First-principles data

the reaction Ru(dmpd)2* → Ru(CH3C(CH)CHC(CH2)CH3)(dmpd)* + H* on Ru(0001) precovered with 5.0 O per nm², 1.59 nm² cell, dmpd: 2,4-dimethylpentadienyl by r2SCAN+rVV10//rev-vdW-DF2 (remark: the same calculation in rev-vdW-DF2 missed its lab check on clean surfaces' barriers; any barrier to entering the layer is left out) → transition-state energy relative to the gas-phase reactant -1.42 eV
HfO<sub>2</sub>/SiO<sub>2</sub>/strained-Si<sub>0.75</sub>Ge<sub>0.25</sub>(001) stack (Si in-plane lattice parameter), O atom (bonded to 3 Si at 1.78 to 1.90 Å; 2.3 Å from the defect's centre; 1.8 Å into the amorphous SiO2 from the Si0.75Ge0.25/SiO2 interface at the channel's upper face) at a Si dangling bond (backed by one Ge, one O and one Si) with added O (charge +1; 0.2 Å into the Si0.75Ge0.25 from the Si0.75Ge0.25/SiO2 interface at the channel's upper face) in a stack by r2SCAN ΔSCF on HSE06 geometries (remark: atoms' shifts narrowly missed their lab check; one small model of the interface; the alloy is an ordered stand-in; the defect has rebonded away from its first site) → O 1s core-level shift (CLS) referenced to the mean binding energy within the a-SiO<sub>2</sub> on the channel's upper side in the absence of the defect 1.66 eV
Al<sub>2</sub>O<sub>3</sub> on In<sub>3</sub>GaZn<sub>2</sub>O<sub>8</sub> (both amorphous), O atom (bonded to 3 Al at 1.73 to 1.89 Å; 2.9 Å from the defect's centre; 3.2 Å into the amorphous Al2O3 from the interface) at an O vacancy with added N (charge -1; 5.3 Å into the amorphous Al2O3 from the interface) in a stack by HSE06 ΔSCF (remark: atoms' shifts narrowly missed their lab check; one small model of the interface) → O 1s chemical shift from the average binding energy in the bulk-like region of the amorphous Al<sub>2</sub>O<sub>3</sub> in the absence of the defect -0.75 eV
Ni3Si in Pm-3m, Os on Ni's site, rich limits set by the pure elements or spontaneous vacancies, ignoring other compounds by RPBE on r2SCAN geometries (remark: not checked against measurements) → Os impurity formation energy in the Ni-rich limit, referenced to bulk Os 1.19 eV, Os impurity formation energy in the Si-rich limit, referenced to bulk Os 0.62 eV
amorphous Ga-Zn oxide (Ga:Zn = 1:5), O atom (bonded to 4 Zn; 3.55 Å from the defect) at interstitial H (charge -1; as H on metal; nearest metals Zn at 1.7 Å, Zn at 2.0 Å, Zn at 2.4 Å, Zn at 2.5 Å and Zn at 2.9 Å) by HSE06 on r2SCAN geometries (remark: such values missed their lab check; a learned potential made the glass; usually not the lowest form at this charge) → ¹⁷O quadrupolar coupling constant C_Q -1.89 MHz
amorphous indium gallium zinc oxide with an atomic ratio of In:Ga:Zn = 2:1:3, O atom (of those within 4 Å) whose 1s level changes most at an O vacancy (charge +2) by HSE06 ΔSCF on r2SCAN geometries (remark: not checked against measurements; a learned potential made the glass; without the cell's charged background, about 0.2 eV higher per unit of positive charge; some sites include a lasting rearrangement of the glass) → site-averaged O 1s CLS (30 sites, site BE minus mean O BE in the defect-free film) 0.36 eV, lowest O 1s core-level shift among 30 sites, relative to the mean O 1s binding energy of the defect-free film -0.62 eV, O 1s core-level shift (CLS) from the mean O 1s BE of the defect-free film, maximum across 30 sites 1.26 eV, O 1s XPS binding energy shift from the oxygen average of the defect-free film, mean of the 3 sites coordinated to 3 In and 1 Zn 0.28 eV, O 1s XPS binding-energy shift from the element's average in the defect-free film (mean over the 5 sites with a bonding environment of 1 In, 1 Ga and 2 Zn) 0.61 eV, O 1s XPS binding energy shift from the oxygen average of the defect-free film, mean of the 7 sites coordinated to 1 In and 3 Zn 0.17 eV
aluminum nitride, Ti replacing Al (Ti<sub>Al</sub>), μ<sub>tot</sub>(q = +1) = 0 μB, μ<sub>tot</sub>(q = 0) = 1 μB by r²SCAN (remark: from an extrapolated curve; such barriers missed their lab check, and real ones can be far lower) → classical barrier for electron capture at charge state +1 (configuration-coordinate diagram) 0.28 eV
O adatom on Rh(111) with 2.5 Me-amd per nm² preadsorbed, 1.57 nm² cell, Me-amd: N,N'-dimethylacetamidinate by optB88-vdW//rev-vdW-DF2 (remark: the same calculation in rev-vdW-DF2 missed its lab check on clean surfaces; the clean surface's cell may differ in width) → change in adsorption energy relative to the clean surface (positive = weaker binding) -0.06 eV
gas-phase oxidative-addition pathway from RhH(CO)<sub>3</sub> + Cl<sub>2</sub> to RhHCl<sub>2</sub>(CO)<sub>3</sub> by ωB97M-V//ωB97X-D3(BJ) (remark: spin-contaminated) → Eckart-barrier tunneling enhancement factor at the highest saddle point at 100 °C 16, Eckart-barrier tunneling enhancement factor at the highest saddle point at 200 °C 4.3, Eckart-barrier tunneling enhancement factor at the highest saddle point at 300 °C 2.5, Eckart-barrier tunneling enhancement factor at the highest saddle point at 400 °C 1.9
Co_Al at the Al-terminated θ-CuAl<sub>2</sub>(001)/O-terminated α-quartz SiO<sub>2</sub>(0001) coincidence interface, most open Al site, solute density 1/1.08 nm⁻², coincidence cell 3:5, twist 15°, ε(SiO<sub>2</sub>) = 3.5%, -0.4% by r²SCAN (remark: not checked against measurements; an idealized interface, with no sites tried inside the SiO2; the partner has distorted; may depend strongly on the coverage) → segregation energy relative to a substitutional site in bulk CuAl<sub>2</sub> (negative = favorable segregation) 0.14 eV
single osmium adatom on a bare TiN(100) surface by r2SCAN+rVV10 (remark: this method missed its lab check on barriers) → hopping barrier along the easiest diffusion direction 0.651 eV
SiO<sub>2</sub> layer on the 4H-SiC(1-100) surface, O atom (bonded to 2 Si at 1.61 to 1.62 Å with an angle of 146°; 5.2 Å from the defect's centre; 6.0 Å into the amorphous SiO2 from the other interface) at an O vacancy (charge 0; 4.6 Å into the amorphous SiO2 from the interface) in a stack by PBEsol ΔSCF on HSE06 geometries (remark: atoms' shifts narrowly missed their lab check; one small model of the interface) → E<sub>B</sub>(O 1s, with defect) − E<sub>B</sub>(O 1s, same atom without defect) -0.02 eV, initial-state contribution to the O 1s core-level shift relative to the same atom without the defect -0.01 eV, O 1s chemical shift due to final-state effects, relative to the same atom in the defect-free system -0.01 eV
θ-aluminum oxide in C2/m, Si replacing Al next to Si replacing Al (Si<sub>Al</sub>–Si<sub>Al</sub>), lowest-energy configuration for each charge state by r²SCAN (remark: the pair may not be bound; not checked against measurements) → defect relaxation volume in charge state +2 at E<sub>F</sub> = E<sub>VBM</sub> -3.2 Å3, relaxation volume in charge state +2 with the Fermi level at the conduction band minimum 11.1 Å3, gradient of formation energy against tensile biaxial strain, (001) plane, charge +2, p-type limit (E<sub>F</sub> at VBM) 32 meV/%, strain coefficient of the formation energy for uniaxial stress along [100], tension positive, charge state q = +2, E<sub>F</sub> = VBM -7 meV/%
amorphous In-Ga-O with In:Ga = 3:1, O atom (bonded to 2 In and 1 Ga; 3.27 Å from the defect) at an O vacancy (charge +2; the missing O was bonded to 3 In and 1 Ga; nearest metals In at 2.1 Å, Ga at 2.4 Å, In at 2.5 Å, In at 2.7 Å and Ga at 3.3 Å) by r²SCAN (remark: not checked against measurements; a learned potential made the glass; without the cell's charged background, about 0.2 eV higher per unit of positive charge; with the core hole its sign may differ) → O 1s binding energy shift without final-state effects, relative to the O average in the defect-free film 0.26 eV, ΔE<sub>B</sub>(O 1s, initial state) with respect to the same site in the defect-free cell 0.21 eV
HfN in Fm-3m, free-standing 1.28 nm diameter [110] nanowire, 36 atoms per repeat, as Hf18N18 by RPBE on rescaled r2SCAN geometries (remark: another spin state competes) → DOS at E<sub>F</sub> 0.293 states/(eV atom)
rutile germania, Hg replacing Ge (Hg<sub>Ge</sub>), charge -1, spin 1/2, about D2h symmetry, nucleus: Ge with 6 O at 1.85 to 1.90 Å, 3.45 Å from the atom with the most spin, mean of 4 alike by HSE06 (remark: the isotropic part lacks core polarization) → ⁷³Ge A-tensor principal component with the smallest absolute value 1.66 MHz, ⁷³Ge hyperfine principal value A<sub>2</sub> (ordered by magnitude) 2.06 MHz, largest-magnitude principal value of the ⁷³Ge hyperfine tensor 2.14 MHz